Calculated properties

## In₂GeSiO₇ (space group #8), +2% biaxial strain in (010), no Poisson relaxation
HSE06@PBE results
calculated smallest direct gap: 3.934 eV